| formula | space group | method | mean Bader charge (Ba) [e] | mean Bader charge (In) [e] | mean Bader charge (Po) [e] | mean Bader charge (S) [e] |
|---|---|---|---|---|---|---|
| orthorhombic Ba5In4Po4S7 | Imm2 | r2SCAN+rVV10 | 1.48 | 0.97 | -0.71 | -1.21 |